{"compound": "CoLi3Na2O4", "space_group": "Pnnm", "method": "r²SCAN+U shifted to the HSE06 gap", "onset of direct absorption at 1 per μm [eV]": 3.62, "calculated onset above band gap [eV]": 0.32, "onset of direct absorption at 10 per μm [eV]": 3.85, "direct absorption at 589 nm [per μm]": 0.00, "efficiency of an ideal solar cell 0.5 μm thick by direct absorption [%]": 1.1}
{"compound": "C9H10EuNO12", "space_group": "P-1", "method": "r²SCAN+rVV10 shifted to the HSE06 gap", "onset of direct absorption at 1 per μm [eV]": 2.95, "calculated onset above band gap [eV]": 0.01, "onset of direct absorption at 10 per μm [eV]": 6.07, "direct absorption at 589 nm [per μm]": 0.00, "efficiency of an ideal solar cell 0.5 μm thick by direct absorption [%]": 4.8}
{"compound": "O5Pr2Se2Zr2", "space_group": "I4/mmm", "method": "r²SCAN shifted to the HSE06 gap", "remark": "4f levels left out", "onset of direct absorption at 1 per μm [eV]": 3.35, "calculated onset above band gap [eV]": 0.56, "onset of direct absorption at 10 per μm [eV]": 4.46, "direct absorption at 589 nm [per μm]": 0.00, "efficiency of an ideal solar cell 0.5 μm thick by direct absorption [%]": 4.6}
{"compound": "Cl7Tl4Y", "space_group": "C2/m", "method": "r²SCAN+rVV10 shifted to the HSE06 gap", "onset of direct absorption at 1 per μm [eV]": 4.27, "calculated onset above band gap [eV]": 0.38, "onset of direct absorption at 10 per μm [eV]": 4.42, "direct absorption at 589 nm [per μm]": 0.00, "efficiency of an ideal solar cell 0.5 μm thick by direct absorption [%]": 0.0}
{"compound": "Co2GaO7Sr2Y", "space_group": "Ima2", "method": "r²SCAN+U shifted to the HSE06 gap", "onset of direct absorption at 1 per μm [eV]": 3.45, "calculated onset above band gap [eV]": 0.54, "onset of direct absorption at 10 per μm [eV]": 4.67, "direct absorption at 589 nm [per μm]": 0.00, "efficiency of an ideal solar cell 0.5 μm thick by direct absorption [%]": 1.2}
{"compound": "BeO2Rb2", "space_group": "P21/c", "method": "r²SCAN shifted to the HSE06 gap", "onset of direct absorption at 1 per μm [eV]": 4.77, "calculated onset above band gap [eV]": 0.47, "onset of direct absorption at 10 per μm [eV]": 6.34, "direct absorption at 589 nm [per μm]": 0.00, "efficiency of an ideal solar cell 0.5 μm thick by direct absorption [%]": 0.0}
{"compound": "C18H20Ag2N4O6S2", "space_group": "P-1", "method": "r²SCAN+rVV10 shifted to the HSE06 gap", "onset of direct absorption at 1 per μm [eV]": 3.87, "calculated onset above band gap [eV]": 0.22, "onset of direct absorption at 10 per μm [eV]": 4.78, "direct absorption at 589 nm [per μm]": 0.00, "efficiency of an ideal solar cell 0.5 μm thick by direct absorption [%]": 0.3}
{"compound": "CaO3Ti", "space_group": "R-3", "method": "r²SCAN shifted to the HSE06 gap", "onset of direct absorption at 1 per μm [eV]": 5.46, "calculated onset above band gap [eV]": 0.03, "onset of direct absorption at 10 per μm [eV]": 5.61, "direct absorption at 589 nm [per μm]": 0.00, "efficiency of an ideal solar cell 0.5 μm thick by direct absorption [%]": 0.0}
{"compound": "C2H18MgN2O12S2", "space_group": "P-1", "method": "r²SCAN+rVV10 shifted to the HSE06 gap", "onset of direct absorption at 1 per μm [eV]": 8.41, "calculated onset above band gap [eV]": 0.86, "onset of direct absorption at 10 per μm [eV]": 9.31, "direct absorption at 589 nm [per μm]": 0.00, "efficiency of an ideal solar cell 0.5 μm thick by direct absorption [%]": 0.0}
{"compound": "NNb2O5Y", "space_group": "P1", "method": "r²SCAN shifted to the HSE06 gap", "onset of direct absorption at 1 per μm [eV]": 3.96, "calculated onset above band gap [eV]": 0.06, "onset of direct absorption at 10 per μm [eV]": 4.15, "direct absorption at 589 nm [per μm]": 0.00, "efficiency of an ideal solar cell 0.5 μm thick by direct absorption [%]": 0.1}
{"compound": "AcH2F", "space_group": "P63/mmc", "method": "r²SCAN shifted to the HSE06 gap", "onset of direct absorption at 1 per μm [eV]": 3.84, "calculated onset above band gap [eV]": 0.53, "onset of direct absorption at 10 per μm [eV]": 4.66, "direct absorption at 589 nm [per μm]": 0.00, "efficiency of an ideal solar cell 0.5 μm thick by direct absorption [%]": 0.1}
{"compound": "Br8CsGe2La", "space_group": "P-1", "method": "r²SCAN+rVV10 shifted to the HSE06 gap", "onset of direct absorption at 1 per μm [eV]": 3.90, "calculated onset above band gap [eV]": 0.20, "onset of direct absorption at 10 per μm [eV]": 4.01, "direct absorption at 589 nm [per μm]": 0.00, "efficiency of an ideal solar cell 0.5 μm thick by direct absorption [%]": 0.1}